Simulation summary

Calculations on an O atom (bonded to N, and to Cu of the surface) of intact adsorbed N2O on clean Cu(100) (surface coverage 0.99 nm⁻²) with PBEsol ΔSCF on r2SCAN+rVV10 geometries (remark: not checked against measurements; at best metastable, as a reacted form is lower) yield a BE(O 1s) + Φ(adsorbate-free surface) − BE(O 1s, O bonded to N in N2O gas) of -6.77 eV.
With rev-vdW-DF2, we obtain for Ru(Me-amd)2(CO)2 adsorbed on Ru(0001) precovered with 1.3 Me-amd per nm² (1.59 nm² cell, Me-amd: N,N'-dimethylacetamidinate) (remark: the search may have missed a lower arrangement of the layer) a Bader net charge Q_ads of -1.12 e, a Δφ on adsorption of -0.11 eV and a harmonic ν_max of the adsorbate of 3084 1/cm.
Calculations on a free-standing 0.86 nm diameter [110] nanowire of Nb3Al in Pm-3n (24 atoms per repeat, as Al6Nb18) with RPBE on rescaled r2SCAN geometries (remark: functionals differ widely on its moments) yield a max. site magnetic moment of 0.30 μ_B, a minimum local magnetic moment (negative if antiparallel to the largest) of -0.02 μ_B and a sum of local magnetic moments per 24-atom cell of 0.87 μ_B.
With optB88-vdW on rev-vdW-DF2 geometries, we obtain for an ordered monolayer of the aminosilane C10H12F5NSi (O-H* + R-SiMe2(NMe2) → O-SiMe2R* + HNMe2, R = pentafluorophenyl) on hexagonal 4H-SiC(0001) with one OH per top-layer Si (2.44 molecules/nm², 1 per cell) (remark: not checked against measurements; on the hexagonally stacked one of this polytype's two terraces) a grafting energy per molecule from the vapour onto the ungrafted surface (favourable when negative) of -0.02 eV.
With HSE06, we obtain for Mg at the Ga position complexed with C at the O position in monoclinic Ga2O3 (charge +2, spin 1/2, on the O site with 3 Ga at a mean 1.91 Å and the Ga site with 6 O at a mean 2.00 Å, about C1 symmetry, nucleus: Ga with 3 O at 1.81 to 1.86 Å and 1 C at 2.01 Å, 2.01 Å from the atom with the most spin) a C_Q(⁶⁹Ga) of -37.1 MHz, a η of 0.75, a spin-up minus spin-down electron count in the atom's Voronoi cell of 0.017 electrons, a net s-electron spin within the atom's projector augmented-wave sphere of 0.003 electrons, a N_p↑ − N_p↓ in the atom's PAW sphere of 0.007 electrons and a d-projected spin magnetization within the atom's PAW sphere of 0.012 electrons.
With r2SCAN+rVV10, we obtain for the reaction Al* + 3 F* + 2 CH3COOH(g) → Al vacancy + AlF(CH3COO)2(g) + 2 HF(g) at a top Al atom (originally bonded to 3 O and 3 F) on fluorinated α-Al2O3(0001), with 15.3 F per nm² (1.37 nm² cell) (remark: this method missed its lab check on which materials etch) an overall reaction energy per atom removed of 4.41 eV.
With harmonic transition-state theory on RPBE//rev-vdW-DF2, we obtain for the surface reaction CH2CHCH2(ads) → CH2CHCH(ads) + H(ads) on Al/Rh-terminated RhAl(110) initially covered with Al(CH3) at 4.0 per nm² (cell cross-section 1.01 nm^2) a log10 of the rate constant of the forward reaction in s⁻¹ at 200 °C of 1.5, a log10 of the rate constant of the forward reaction in s⁻¹ at 300 °C of 3.5, a log10 of the rate constant of the forward reaction in s⁻¹ at 400 °C of 4.9 and a base-10 logarithm of the per-site reverse rate constant in s⁻¹ at 300 °C and unit coverages of 8.6.
With r2SCAN+rVV10, we obtain for a C atom (in C4H10Al; bonded to 2 H, C and Al; one of 2 alike) of the adsorbed product of the step O-H* + AlEt3 → O-AlEt2* + C2H6 on non-crystalline Ta2O5 carrying 4.7 OH per nm² of surface (surface coverage 0.79 nm⁻²) (remark: one small patch, and a learned potential made the glass; the surface is metastable, as it has a lower form; the product may have lower forms) a r(C-H) of 1.10 Å, a C–C bond length of 1.54 Å, a r(C-Al) of 1.98 Å and a height along the surface normal, measured from the adsorbate-free slab's topmost heavy atom of 0.2 Å.